| Compound | Symmetry | Theory | Formation energy [eV/atom] |
|---|---|---|---|
| RbHgScSe3 | Cmcm | r2SCAN+rVV10 | -1.29 |
| tetragonal BaMgGa | P4/nmm, tetragonal | r2SCAN | -0.37 |